Simulation summary

DD-PBE0 on HSE06 geometries predicts that a nearest-neighbor P_Si–Cl_C pair in 4H-carborundum (4H polytype, charge -1, spin 1/2, on the hexagonal site of C and the quasi-cubic site of Si, about C1 symmetry, nucleus: Si with 4 C at 1.88 to 1.89 Å, 2.68 Å from the atom with the most spin) has a N↑ − N↓ in the atom's Voronoi cell of 0.058 electrons. DD-PBE0 on HSE06 geometries gives a nearest-neighbor Ti_Hf–Sr_Hf pair in monoclinic hafnium dioxide (P21/c) (charge -1, spin 1/2, about C1 symmetry, nucleus: Sr with 7 O at 2.27 to 2.55 Å, part of the defect, 4.45 Å from the atom with the most spin) (remark: this charge is never the stable one) a N↑ − N↓ in the atom's Voronoi cell of 0.008 electrons.